DFT results

When Zr2Sr3O7 (I4/mmm, tetragonal) is calculated with DFT (r2SCAN), the ρ is 5.16 g/cc, the E_compound − E_competing phases is 37 meV per atom and the energy of cohesion is 6.51 eV per atom.

We ran QSGW with the vertex on scheelite-type MoSrO4 (I41/a, tetragonal) and found that its vertex-corrected QSGW band gap is 6.85 eV and its minimum direct band gap from QSGW with vertex corrections is 6.85 eV.

When ordered Sn0.5Si0.5Se2 (I-4, tetragonal) is calculated with DFT (r2SCAN), the formation enthalpy is -0.46 eV per atom.

When NiCaGe2 (111) (Cmcm, orthorhombic) (treated as non-magnetic) is calculated with DFT (r2SCAN), the WF is 4.13 eV.